PBE0-D3(BJ) on r2SCAN+rVV10 geometries predicts that the reaction Hf-O + H2S → Hf-SH + H-O of one molecule with one Hf-O bond in a-HfSiO4 (at one 2.02 Å bond picked as typical, with the attacked Hf bonded to 6 O, and the leaving O to 3 Hf at angles of 113° and 147° to the bond) (remark: not checked against measurements; a learned potential made the glass; other bonds change too; the search is unsure in glasses with a metal; includes a lasting rearrangement of the glass) has an energy of the pre-reaction complex relative to the gas-phase molecule and the bare glass of 0.49 eV.

RPBE//r2SCAN+rVV10 gives the reaction YI2* + F* + SiI4(g) → YI3* + SiFI3(g) at a top Y atom (originally bonded to 3 O and 3 F) on fluorinated bixbyite Y2O3(111), with 3.1 F per nm² (1.94 nm² cell) (remark: not checked against measurements; a state may be metastable) a ΔE of ligand uptake of 0.18 eV.

LAK with a full core hole on r2SCAN geometries predicts that an O atom (neighbours Ga at 1.80 Å (which has 4 O), In at 2.09 Å (5 O), In at 2.15 Å (5 O); 3.24 Å from the defect) at an O vacancy (charge +2; the missing O was bonded to 2 Ga and 1 Zn; nearest metals Ga at 1.7 Å, Ga at 2.3 Å, Zn at 2.5 Å, Ga at 3.4 Å and Zn at 3.7 Å) in amorphous In-Ga-Zn oxide (In:Ga:Zn = 2:3:1) (1 eV broadening, energy scale calibrated to ZnO's measured peak) (remark: not checked against measurements; a learned potential made the glass; includes a lasting rearrangement of the glass) has a σ_peak (O K-edge absorption, 1st of 4 peaks) of 0.94 Mb, an O K-edge XAS intensity at the top of peak 2 of 4 (as a cross section) of 0.74 Mb, an absolute height of the 3rd of 4 oxygen K-edge absorption peaks of 0.62 Mb and a photoabsorption cross-section σ at O K-edge peak 4 of 4 of 0.42 Mb.

r2SCAN+rVV10 gives Hf0.5Zr0.5O2 in the polar orthorhombic phase (space group Pca2_1, No. 29) with uncompensated V_O on 1.56% of O sites ((111) film at +2% biaxial strain, one quasi-random Hf16Zr16O63 cell, uniform polarization reversal with oxygen crossing the cation planes, through Pbcm) a V/N_cation at the transition state of 33.53 Å3 and a theoretical energy gap (at the transition state) of 2.09 eV.

DFT (PBEsol) predicts that the antimony impurity atom on the (100) facet of copper (space group Fm-3m) (unreconstructed, with the step along [011], on the vicinal (9 -1 1) surface with terraces 11.4 Å wide, one Sb per 7.6 Å of step, with Sb in place of a top-layer Cu atom in the terrace's middle) has a perpendicular distance d⊥ above the bulk-terminated terrace of 0.54 angstrom and a nearest Sb–Cu separation of 2.61 angstrom.

r2SCAN+rVV10 predicts that the reaction Si-O + HBr → Si-Br + H-O of one molecule with one Si-O bond in FSG dielectric (SiOF) with [F] = 7 at.% (Si36F8O68) (at one 1.62 Å bond picked as typical, with the attacked Si bonded to 4 O, and the leaving O to 2 Si at an angle of 142° to the bond, with the molecule beside it, before it reacts) (remark: the glass is a bond-switching model) has a distance of the departing oxygen atom from the attacked silicon atom of 1.62 angstrom, a Si(attacked)–Br(molecule) distance of 5.51 angstrom, a r(Br_mol···H_transferred) of 1.43 angstrom and an internuclear distance r from the migrating H to the leaving-group O of 6.36 angstrom.

DFT (r2SCAN) gives cubic SrTiO3:Y (Pm-3m) with Y_Sr on 3.7% of Sr sites, 6.2×10²⁰ cm⁻³ (periodic array of neutral dopants, at the undoped r2SCAN lattice, no spin-orbit coupling) (remark: not checked against measurements; forms that distort the whole host were lower) a Fermi level relative to the conduction band minimum of 0.112 eV.

DFT (r2SCAN) predicts that O on the N site at the (10-12) twin boundary in WC-type TaN (most stable site, one solute atom per 0.69 nm²) has a distance from the O solute to the nearest Ta atom of 2.17 angstrom, a distance from the O solute to the nearest N atom of 2.80 angstrom, an O solute charge from Bader analysis of -1.32 e and a Voronoi volume of the O solute of 12.0 Å3.

DFT (r2SCAN) predicts that an In atom (bonded to 6 O; 3.12 Å from the defect) at an O vacancy with one H 4.2 Å away (charge -1; as H on metal; the missing O was bonded to 2 In and 2 Zn; the metals nearest to the vacant site are In at 1.6 Å, Zn at 2.0 Å, Zn at 2.5 Å, In at 3.1 Å and Zn at 3.3 Å) in amorphous InZnO_x (In/Zn = 1/2) (remark: such values missed their lab check, which had only other elements; a learned potential made the glass; it may ionize in a larger cell; metals trap two of the electrons, and in HSE06 such forms are almost never as stable as charge +1) has a ¹¹⁵In C_Q of 168 MHz and an EFG tensor asymmetry of 0.49.

hybrid DFT (HSE06) predicts that a H substitutional on Sb in GaAlSb2 (space group P-4m2) (an ordered alloy) (remark: a charge may not be stable; spin-orbit coupling matters here, and is left out) has a (2+/0) charge transition level above the VBM of 0.30 eV and a (2+/0) charge transition level below the CBM of 0.80 eV.

r2SCAN+rVV10 gives the band of the Al-O stretch of O bonded to Al and two Zn (one mode per cell) at the reacting site after the step O-H* + O-AlCl2* → (O)2AlCl* + HCl (earlier: AlCl3 monomer binds at O-H and loses Cl as HCl) on amorphous InGaZnO4 with a surface OH density of 6.9 nm⁻² (1.2 nm² cell) (remark: such values missed their lab check in r2SCAN+rVV10; one small patch, and a learned potential made the glass; other bonds also changed, which the equation doesn't show; the product may have lower forms) an ω_harm of 827 cm^-1.

ωB97M-V/C-PCM//B3LYP-D4 predicts that the scission of the germanium–oxygen bond in Ge(OH)3-OSiH3 (a molecular model for the oxide of SiGe) by HF in water (no further explicit waters, etchant at 1 mol/L, associative path) (remark: this method missed its lab check) has a Gibbs free energy of the product complex relative to the separated reactants at 25 °C of 7.1 kJ mol⁻¹.

ωB97M-V//ωB97X-D3(BJ) gives the gas-phase dissociative electron attachment e⁻ + MoCl5(OSiMe3) → MoCl4(OSiMe3) + Cl⁻ (remark: not checked against measurements; far from the other functionals) a 0 K thermochemical threshold energy of -2.62 eV.

RPBE predicts that interfacial diffusion of Cl at the Cu(111)/α-quartz SiO2(0001) coincidence interface with O termination (matched at 4:1 surface cells, rotated by 0°, SiO2 strained by 2.8% and 2.8%) (remark: the same calculation in r2SCAN missed its lab check; an idealized interface; may depend on the cell's width) has a barrier to chlorine migration by an interstitial or interstitialcy mechanism along [-101] of 1.77 eV and a barrier to chlorine migration by an interstitial or interstitialcy mechanism along [1-21] of 1.77 eV.

PBEsol on HSE06 geometries predicts that a missing In atom paired with a Hf substitutional on In in bixbyite indium oxide (space group Ia-3) (charge -1, spin 1/2, on the In site with 6 O at a mean 2.18 Å and the In site with 6 O at a mean 2.19 Å, about C1 symmetry) (remark: this charge is never the stable one) has an integrated spin density summed over all Hf sites of 0.00 electrons, an integrated spin density summed over all In sites of -0.02 electrons and an integrated spin density summed over all O sites of 1.02 electrons.

ωB97X-D3(BJ) predicts that gaseous Ti(CH2Ph)Cl3⁺ (doublet, cation of: (benzyl)trichlorotitanium) has a titanium–carbon distance (centre to ligand) of 2.175 angstrom, a titanium–chlorine distance (centre to ligand) of 2.138 angstrom, a narrowest C–Ti–Cl angle of 102 degrees, a max. bond angle C-Ti-Cl of 106 degrees, a smallest chlorine–titanium–chlorine angle of 113 degrees and a θ_max(Cl–Ti–Cl) of 114 degrees.

DLPNO-CCSD(T)/CBS//B3LYP-D4 plus ωB97M-V/SMD solvation predicts that the Si-Si bond oxidation of SiH3-SiH3 (silicon cluster model) by HO2⁻ in aqueous solution (no further explicit waters, etchant at 1 mol/L, multistep oxidation) (remark: this method missed its lab check; with so few waters the barrier may be far off) has a Δ‡G at 25 °C (greatest increase from the reactants or any preceding local minimum) of 31.3 kJ mol⁻¹ and a log₁₀(k_TST/s⁻¹) per bond (25 °C, [etchant] = 1 M) of 7.3.

HSE06 on r2SCAN geometries gives an O atom (bonded to 4 In; 3.98 Å from the defect) at an O vacancy (charge 0; the missing O was bonded to 1 In and 3 Zn; nearest metals In at 1.9 Å, Zn at 2.0 Å, Zn at 2.3 Å, Zn at 2.4 Å and In at 2.9 Å) in amorphous InZnO_x (In/Zn = 1/1) (remark: such values missed their lab check; a learned potential made the glass; it may ionize in a larger cell) a ¹⁷O QCC (C_Q) of 2.57 MHz.

CCSD(T)//ωB97X-D3(BJ) predicts that the ligand redistribution TaH2I3(g) + AlH3(g) → TaH3I2(g) + AlH2I(g) (remark: not checked against measurements; the saddle lies below the separated products; its basis overbinds saddles with such heavy atoms, so the barrier is probably too low) has a 298 K activation enthalpy for the singlet channel measured from the separated-reactant asymptote of -121.7 kJ mol⁻¹.

optB88-vdW//rev-vdW-DF2 predicts that the surface reaction SiH4* → SiH3* + H* over Ir(211) in the presence of 1.6 adsorbed acac groups per nm² (1.82 nm² cell, acac: acetylacetonate) (remark: the same calculation in rev-vdW-DF2 missed its lab check on clean surfaces' barriers; a bond is so stretched that an adsorbate may be little more than its pieces; the layer rearranges into a higher form than its reference, and a lower one may exist; an adsorbed state may be short-lived; the layer has a lower arrangement that the search missed; counts from the reactant's rearranged layer; the search may have missed a lower arrangement of the layer; the saddle is mainly another motion than the bond's breaking; further bonds break past the saddle) has an ETS − E(separately adsorbed products) of 2.87 eV.

hybrid DFT (HSE06) gives a Ga substitutional on Zr paired with an Al substitutional on Zr in baddeleyite (zirconia) (charge -1, spin 1/2, about C1 symmetry, nucleus: O with 1 Al at 1.95 Å and 2 Zr at 2.04 to 2.05 Å, 2.38 Å from the atom with the most spin) (remark: this charge is never the stable one) a PAW-sphere p spin population of the atom of 0.095 electrons.

rev-vdW-DF2//r2SCAN+rVV10 gives the reaction HCl(g) → Cl(surface) + 1/2 H2(g) on Cl adsorbed on clean Ta(110), coverage 4.3 nm⁻² (0.92 nm² cell) (remark: r2SCAN+rVV10 missed its lab check) an avg. reaction energy, zero to current coverage of -2.49 eV.

r2SCAN+rVV10 gives a vacuum-separated Hf0.5Zr0.5O2 (001) slab containing 6 cation planes and constructed from the non-centrosymmetric orthorhombic structure (space group Pca2_1) (polar axis c, Hf and Zr in alternate planes, 1×2 cell, with 2 × (OH⁻ added on the positive face and H⁺ added on the negative face), doped with 1 La for Hf and 1 F for O per 53 Å² cell, dopants in the outermost cation layer at the polarization's positive face) (remark: not checked against measurements; sensitive to the arrangement of H) a doping-induced change in the vacuum level difference (positive polar surface minus negative polar surface) of 0.11 eV.

rev-vdW-DF2 predicts that (CH3)2NNH2 adsorbed on Rh(111) already carrying 9.9 F adatoms per square nanometre (1.01 nm² cell) has a Bader charge on the adsorbate (net) of 0.98 e, a work-function difference between the surface with and without the adsorbate of -2.06 eV and a highest harmonic wavenumber of the adsorbate of 3060 cm^-1.